Simulation summary

Crystal & Space group & Functional & Remark & Result \\
\hline
cubic SrO(100)/cubic Gd$_2$O$_3$(110), coincidence cell 2 & - & r2SCAN+rVV10 & - & interface separation energy 1.53 J/m^2; shortest interatomic distance across the interface 2.27 Å; dipole-induced potential shift at the interface -0.508 eV \\
trigonal BaMg$_2$As$_2$(0001)/cubic ZnS(110) & - & r2SCAN+rVV10 & - & interface separation energy 0.817 J/m^2; shortest interatomic distance across the interface 2.41 Å; dipole-induced potential shift at the interface -1.53 eV \\
rhombohedral Sb$_2$Te$_3$(0001) grown on trigonal La$_2$O$_3$(01$\bar{1}$1) & - & r2SCAN+rVV10 with HSE06 band edges & - & barrier height for holes going from Sb$_2$Te$_3$ to La$_2$O$_3$ 1.41 eV; barrier height for electrons going from La$_2$O$_3$ to Sb$_2$Te$_3$ -3.65 eV \\
P-3m1 La2O3(0001) on F-43m AlP(110), fit 3 & - & r2SCAN+rVV10 with HSE06 band edges & - & barrier height for holes going from La$_2$O$_3$ to AlP -1.90 eV; barrier height for electrons going from AlP to La$_2$O$_3$ 1.10 eV \\
cubic SrTiO$_3$(110)/cubic ZnS(110) & - & r2SCAN+rVV10 & - & interface separation energy 1.06 J/m^2; shortest interatomic distance across the interface 2.02 Å; dipole-induced potential shift at the interface -1.25 eV \\
R-3c Ga2O3(0001) on P63mc CdSe(0001)A & - & r2SCAN+rVV10 & - & interface separation energy 0.996 J/m^2; shortest interatomic distance across the interface 2.34 Å; dipole-induced potential shift at the interface 0.345 eV \\
Fd-3m C(110) on Fd-3m Ge(110), fit 4 & - & r2SCAN+rVV10 & - & shortest interatomic distance across the interface 1.96 Å \\
Ho deposited on AlSb(001) & - & DFT (r2SCAN) & - & interface energy per unit area -1.92 J/m^2 \\
cubic MgS(100)/monoclinic La$_2$SiO$_5$(100) & - & r2SCAN+rVV10 & - & interface separation energy 0.954 J/m^2; shortest interatomic distance across the interface 2.00 Å; dipole-induced potential shift at the interface 1.63 eV \\
orthorhombic LaScO$_3$(100)/cubic ZnSe(110) & - & r2SCAN+rVV10 & - & interface separation energy 1.16 J/m^2; shortest interatomic distance across the interface 1.95 Å; dipole-induced potential shift at the interface -1.32 eV \\
orthorhombic GdScO$_3$(110)/hexagonal BeO(0001)A & - & r2SCAN+rVV10 & - & interface separation energy 2.07 J/m^2; shortest interatomic distance across the interface 1.62 Å; dipole-induced potential shift at the interface -1.26 eV \\
tetragonal Rb$_2$HgO$_2$(101)/monoclinic BiVO$_4$(110) & - & r2SCAN+rVV10 & - & interface separation energy 0.530 J/m^2; shortest interatomic distance across the interface 2.28 Å; dipole-induced potential shift at the interface -2.06 eV \\
hexagonal MoTe$_2$(0001)/hexagonal Ba$_4$Ta$_2$O$_9$(0001) & - & r2SCAN+rVV10 & - & interface separation energy 0.224 J/m^2; shortest interatomic distance across the interface 3.65 Å; dipole-induced potential shift at the interface 0.662 eV \\
cubic BaSe(100) grown on tetragonal Cu$_2$ZnSnS$_4$(001), coincidence cell 2 & - & r2SCAN+rVV10 with HSE06 band edges & - & barrier height for holes going from BaSe to Cu$_2$ZnSnS$_4$ -0.960 eV; barrier height for electrons going from Cu$_2$ZnSnS$_4$ to BaSe 0.378 eV \\
orthorhombic BaCu$_2$S$_2$(100)/tetragonal LaOCl(001) & - & r2SCAN+rVV10 & - & interface separation energy 0.505 J/m^2; shortest interatomic distance across the interface 2.98 Å; dipole-induced potential shift at the interface -0.507 eV \\
2D heterostructure Mg(OH)$_2$/MoSe$_2$ & - & r2SCAN+rVV10 with HSE06 band edges & - & barrier height for electrons going from MoSe$_2$ to Mg(OH)$_2$ 2.79 eV \\
SiC(110) (F$\bar{4}$3m)/cubic CaF$_2$(110) & - & r2SCAN+rVV10 & - & interface separation energy 1.22 J/m^2; shortest interatomic distance across the interface 1.70 Å; dipole-induced potential shift at the interface 3.24 eV \\
tetragonal Sc$_4$In$_2$O & I4/mmm & DFT (r2SCAN) & - & formation energy per atom -1.26 eV/atom \\
hexagonal GaN(11$\bar{2}$0) grown on cubic CdO(100), coincidence cell 2 & - & r2SCAN+rVV10 with HSE06 band edges & - & barrier height for holes going from GaN to CdO 0.687 eV; barrier height for electrons going from CdO to GaN 3.01 eV \\
orthorhombic GeSe(100) grown on cubic ScPdSb(110) & - & r2SCAN+rVV10 with HSE06 band edges & - & barrier height for holes going from GeSe to ScPdSb -1.04 eV; barrier height for electrons going from ScPdSb to GeSe -0.108 eV \\
tetragonal Ba$_2$Nb$_5$O$_9$(201) surface & P4/mmm & DFT (r2SCAN) & - & surface energy 1.47 J/m^2 \\
cubic ZrB$_{12}$(111)/cubic HfO$_2$(111), coincidence cell 3 & - & r2SCAN+rVV10 & this method failed a lab check: work of separation & interface separation energy 1.75 J/m^2 \\
hexagonal WSe$_2$(0001) grown on cubic SnTe(110), coincidence cell 2 & - & r2SCAN+rVV10 with HSE06 band edges & - & barrier height for holes going from WSe$_2$ to SnTe -0.769 eV; barrier height for electrons going from SnTe to WSe$_2$ 0.392 eV \\
Fm-3m HfN(100) on P63/mmc Ti2AlC(0001) & - & r2SCAN+rVV10 & - & interface separation energy 2.87 J/m^2; shortest interatomic distance across the interface 2.89 Å; contact potential V$_c$ -2.59 eV \\